Calculations on Al-site Os in AlN (charge -1, spin 1, about C3v symmetry, nucleus: Al with 4 N at 1.87 to 1.93 Å, 3.27 Å from the atom with the most spin, mean of 3 alike) with r2SCAN on HSE06 geometries yield a ²⁷Al quadrupolar coupling constant of 4.70 MHz and a net unpaired spin inside the atomic Voronoi polyhedron of 0.004 electrons. With DD-PBE0 on HSE06 geometries, we obtain for Mo on Al's site in α-Al2O3 (R-3c) (charge -1, spin 1, about C3 symmetry, nucleus: Al with 6 O at 1.85 to 2.00 Å, 3.57 Å from the atom with the most spin, mean of 3 alike) a ²⁷Al quadrupolar coupling constant of -5.80 MHz and a net unpaired spin inside the atomic Voronoi polyhedron of 0.003 electrons.